Computed values

formula; system; theory; remark; ¹⁷O quadrupole coupling constant (C_Q) [MHz]
InGaZnO4 (amorphous); O atom (bonded to 1 In, 2 Ga and 1 Zn at 1.88 to 2.18 Å), quenched structure 7, no defects; HSE06 on r2SCAN geometries; "such values missed their lab check; a learned potential made the glass"; -3.31